rev-vdW-DF2//r²SCAN+rVV10 predicts that OH adsorbed on fluorinated bixbyite In2O3(111), with 3.4 bridging F per nm² (coverage 0.56 per nm², intact) (remark: not checked against measurements) has an Ead (negative values indicate attraction to the surface) of -1.37 eV. LAK on r²SCAN geometries gives an H that isn't a hydroxyl's at an O vacancy holding one H (charge 0; with one electron trapped on metals) in amorphous InZnO_x (In/Zn = 2/1) (remark: not checked against measurements; a learned potential made the glass; such forms are almost never the stable ones; most sites may ionize in a larger cell; some sites aren't minima in HSE06) an isotropic part of the hydrogen-1 hyperfine tensor averaged over 4 sites of 72 MHz, a minimum isotropic ¹H HFCC across 4 sites of 25 MHz, a highest isotropic hyperfine constant a_iso of ¹H across 4 sites of 174 MHz and a 1σ spread in A_iso(¹H) across 4 sites of 69 MHz. DFT-r2SCAN predicts that diffusion of the Sc vacancy along the coincidence interface of Al3Sc(111) with N-terminated TiN(111) (near-coincidence 1:4 cell, rotated through 0°, TiN layer under -3.4% and -3.4% in-plane strain) (remark: this method missed its lab check; an idealized interface) has a point-defect segregation energy from bulk Al₃Sc (negative if exothermic) of -0.48 eV. transition-state theory on optB88-vdW//r²SCAN+rVV10 gives acetic acid adsorbed on bare W(110) slab (1.13 nm² supercell, gas pressure 10 Pa) (remark: not checked against measurements; the adsorbed molecule has a nearly broken bond) a log10 of the equilibrium site occupancy (fraction of sites) by the intact molecule at 250 °C, neglecting reactions of 0.0. DFT-r2SCAN predicts that an O atom (bonded to 1 In and 2 Ga; 2.07 Å from the defect) at interstitial H (charge -1; as a hydroxyl; nearest metals In at 2.6 Å, In at 2.7 Å, Ga at 2.8 Å, In at 2.8 Å and In at 3.0 Å) in amorphous InGaO_x (In/Ga = 1/1) (remark: such values missed their lab check; a learned potential made the glass; the structure isn't a minimum in HSE06; metals trap two of the electrons, and in HSE06 such forms are almost never as stable as charge +1; includes a lasting rearrangement of the glass) has a C_Q(¹⁷O) of 4.96 MHz and an electric field gradient asymmetry parameter of 0.60. transition-state theory on HSE06-D3(BJ)//r²SCAN+rVV10 gives the reaction Si2H6(g) → SiH3* + SiH3* (dissociative adsorption; SiH3 goes to the Si atom and SiH3 to the Ga atom) at the two atoms of one dimer (bare Si and bare Ga) on H/Si(001)-(2×1), H-covered everywhere but the reaction site (cell cross-section 2.36 nm² parallel to the surface) (remark: r2SCAN+rVV10 missed its lab check on barriers) a log k (base 10, s⁻¹) referenced to the adsorbed state, T = 800 °C of 10.0 and a log k (base 10, s⁻¹) referenced to the adsorbed state, T = 1000 °C of 10.4. BEEF-vdW on rescaled rev-vdW-DF2 geometries gives Ni in place of one Cu atom in the top plane of the Cu(111) surface (remark: the same calculation in rev-vdW-DF2 missed its lab check on pure metals) a substitutional defect formation energy E_f (μ_Ni from ferromagnetic bulk Ni, μ_Cu from bulk Cu) of 0.19 eV and a solute segregation energy (zero at the corresponding site 4.1 Å deep, negative where this site is more stable) of 0.25 eV. DFT-r2SCAN predicts that an O atom (bonded to 2 In, 1 Ga and 1 Zn; 3.03 Å from the defect) at an O vacancy (charge 0; the missing O was bonded to 2 In and 1 Ga; nearest metals Ga at 1.9 Å, In at 1.9 Å, In at 2.4 Å, Zn at 3.3 Å and Zn at 3.4 Å) in low-density amorphous InGaZnO₄ (4.75 g/cm³) (remark: not checked against measurements; a learned potential made the glass; the structure isn't a minimum in HSE06; with the core hole its sign may differ) has an initial-state contribution to the O 1s binding energy shift from the average over O atoms in the defect-free film of 0.34 eV and an initial-state oxygen 1s core-electron binding energy minus that of the same atom without the defect of -0.03 eV. r²SCAN+rVV10 predicts that pseudomorphic Zn on bare TaC(100) (3 monolayers) has an electron work function of 4.06 eV, a minimum first-layer–substrate C distance of 2.04 Å, a first-layer Bader charge per atom of 0.17 e and a magnitude of the Hirshfeld spin moment per top-layer atom of 0.00 Bohr magnetons. PBEsol ΔSCF on r²SCAN+rVV10 geometries gives a C atom (in C8H22HfN3; bonded to 2 H, N and C; one of 4 alike) of the adsorbed product of the step O-Hf(NEt2)3* + NH3 → O-Hf(NH2)(NEt2)2* + HNEt2 (earlier: Hf(NEt2)4 binds at O-H and loses NEt2 as HNEt2) on α-cristobalite SiO2(101) with 4.9 single silanols per nm² (coverage 0.61 per nm²) (remark: its lab check passed, but had no case like this; the product may have lower forms) a C 1s BE (vs. E_vac of the adsorbate-free surface, one-point calibration to experiment) of 290.77 eV. DD-RSH-CAM predicts that interstitial P in diamond-cubic Ge (Fd-3m) (remark: an unsure finite-size correction; a lower state may be missing; spin-orbit coupling matters here, and is left out; a charge may not be stable; this method missed its lab check) has a (0/+1) CTL above the VBM of 0.37 eV, a (0/+1) CTL below the CBM of 0.34 eV, a (-1/0) CTL above the VBM of 0.48 eV and a (-1/0) CTL below the CBM of 0.23 eV. DFT (LDA) predicts that rock salt Al0.67Sc0.33N with Ca on 4.17% of the cation sites and O on 4.17% of the anion sites (stress-free, one quasi-random Al30Sc16Ca2N46O2 cell) (remark: not checked against measurements) has an a lattice parameter of 4.211 Å. r²SCAN with spin–orbit coupling + Boltzmann transport with a constant relaxation time predicts that CaNiGe₂ (Cmcm, #63) (r2SCAN-optimized geometry with lattice parameters c < a < b) (remark: the same calculation in r2SCAN missed its lab check on Hall coefficients for a constant mean free path; a component's sign depends on the scattering that is assumed) has an ordinary Hall coefficient R0 at 295 K in a weak field parallel to a (negative for electron-like carriers) of 2.71 ×10⁻¹⁰ m³/C, an ordinary Hall effect (OHE) coefficient in a weak b-axis magnetic field at 295 K (negative for electrons) of 0.240 ×10⁻¹⁰ m³/C, an ordinary weak-field Hall coefficient at 295 K with the field along the c axis (negative for electron-like carriers) of 1.14 ×10⁻¹⁰ m³/C and a direction-averaged ordinary low-field Hall coefficient RH at 295 K (negative for electrons) of 1.36 ×10⁻¹⁰ m³/C. r²SCAN+rVV10 gives a t-Hf₀.₅Zr₀.₅O₂ (101) slab in vacuum (P42/nmc, 5 cation layers) (orientation given in the axes of a 3.6 × 3.6 × 5.2 Å cell, Hf planes alternating with Zr planes, 4 HF per surface, in-plane cell area 45 Å²) (remark: not checked against measurements; it may have no barrier to the lower form; sensitive to the arrangement of H; only metastable) a mean cation–O bond length for 4-coordinate O on the higher-vacuum-level side of 2.22 Å, an average net Bader charge of O with 4 cation neighbors at the face with the higher E_vac of -1.32 e, an average cation–H₂O bond length for H₂O coordinated to 1 cation on the higher-vacuum-level face of 2.35 Å and a mean Bader charge on H₂O coordinated to 1 cation on the higher-vacuum-level side of 0.04 e. r²SCAN on HSE06 geometries predicts that N on O's site in HfO2 (Pca21) (charge +2, spin 1/2, on the O site with 3 Hf at a mean 2.10 Å, about C1 symmetry, nucleus: N with 1 O at 1.39 Å and 2 Hf at 2.10 to 2.20 Å, part of the defect and with the most spin) (remark: the electron may be partly the host's own; in a test radical the isotropic part was over 25% off the all-electron value) has an isotropic hyperfine parameter A_iso of ¹⁴N of 53.4 MHz and a ¹⁴N anisotropic hyperfine constant b (A∥ = a + 2b) of 39.6 MHz. RPBE//rev-vdW-DF2 gives CHCHC* → CCHC* + H* on Rh(111) precovered with 7.9 O/nm² (1.01 nm² of surface per periodic cell) (remark: not checked against measurements; the layer rearranges into a higher form than its reference, and a lower one may exist; the search may have missed a lower arrangement of the layer) a ΔE_rxn (species adsorbed separately) of 0.73 eV. r²SCAN+rVV10 predicts that Ni-substituted polar orthorhombic ZrO₂ with Ni on 9.38% of cation sites and 4.69% of the O sites vacant to compensate it (zero stress, one Zr₂₉Ni₃O₆₁ special quasirandom structure (SQS)) (remark: not checked against measurements) has a mean high-frequency relative permittivity of 5.01. HSE06 + Boltzmann transport with a constant mean free path predicts that Heusler MgNi₂Sn (DFT-r2SCAN optimised crystal structure) (remark: not checked against measurements) has an orbital contribution to the transverse MR ratio (3-axis avg., B·λ = 100 T·nm) of 0.87 %, an orbital contribution to the transverse MR ratio (3-axis avg., B·λ = 1000 T·nm) of 18 %, a three-axis-averaged longitudinal orbital magnetoresistance at Bλ = 100 T·nm of 0.14 % and a three-axis-averaged longitudinal orbital magnetoresistance at Bλ = 1000 T·nm of 6.4 %. r²SCAN molecular dynamics gives the Ge knock-on in ordered Si₀.₅Ge₀.₅ (F4̄3m, #216) (PKA coordinated by 4 Si, 144-atom supercell, 0 K, recoil direction [1 0.08 0.09], 55° from the direction to a bonded neighbor, impact parameter 1.4 Å with the Si atom 4.4 Å ahead) a peak kinetic energy of any non-PKA atom (6.91 eV recoil) of 0.8 eV, a peak kinetic energy of any non-PKA atom (8.29 eV recoil) of 0.9 eV, a peak kinetic energy of any non-PKA atom (9.95 eV recoil) of 0.6 eV, a peak kinetic energy of any non-PKA atom (11.9 eV recoil) of 1.1 eV, a peak kinetic energy of any non-PKA atom (14.3 eV recoil) of 1.5 eV and a peak kinetic energy of any non-PKA atom (17.2 eV recoil) of 2.5 eV. optB88-vdW//rev-vdW-DF2 gives the elementary step cyclo[C(C(C)(CH₃))CHCHC(CH₂)CHCH]* -> cyclo[C(C(C)(CH₂))CHCHC(CH₂)CHCH]* + H* on the Ru(0001) surface (remark: the same calculation in rev-vdW-DF2 missed its lab check) an activation energy (Ea) relative to the adsorbed reactant state of 0.85 eV. rev-vdW-DF2 predicts that the reaction Ir(cyclo[CH2CHCHCHCHCH])* → Ir* + cyclo[CH2CHCHCHCHCH]* on Ir(111) (remark: this method missed its lab check) has an activation energy (Ea) relative to the adsorbed reactant state of 0.68 eV. ωB97X-D3(BJ) predicts that gaseous Ru(C6H6)(chd)⁻ (doublet, anion of: (benzene)(1,3-cyclohexadiene)ruthenium) (remark: more diffuse functions might bind the anion more; the ion is at best metastable) has a stockholder (Hirshfeld) charge on Ru of 0.35 e, a Hirshfeld charge on the benzene ligand of -0.67 e, a Hirshfeld charge on the 1,3-cyclohexadiene ligand of -0.68 e, a spin population (Hirshfeld) of the ruthenium atom of 0.15, a Hirshfeld spin population on the benzene ligand of 0.79 and a Hirshfeld spin population on the 1,3-cyclohexadiene ligand of 0.06. r²SCAN+rVV10//rev-vdW-DF2 gives the (201) surface of RhSi (Pnma) (outer planes as cut: Si/Si/Rh/RhSi at depths of 0.0/0.4/0.7/1.0 Å, axes: 5.6 × 3.1 × 6.4 Å) (remark: not checked against measurements) a work function of 4.95 eV. r²SCAN + T-matrix and Boltzmann transport gives hydrogen in an interstitial position in diamond cubic silicon (Fd3̄m, #227) (-1 charge state, 1 × 10²⁰ defects per cm³, excluding phonon scattering by free carriers) (remark: this method missed its lab check on dopants that give free carriers) an average inverse phonon lifetime due to defects at 1 THz of 0.020 ns⁻¹, an average inverse phonon lifetime due to defects at 1.5 THz of 0.11 ns⁻¹, an average inverse phonon lifetime due to defects at 2 THz of 0.42 ns⁻¹, an average inverse phonon lifetime due to defects at 3 THz of 8.6 ns⁻¹, an average inverse phonon lifetime due to defects at 4 THz of 87 ns⁻¹ and an average inverse phonon lifetime due to defects at 6 THz of 45 ns⁻¹.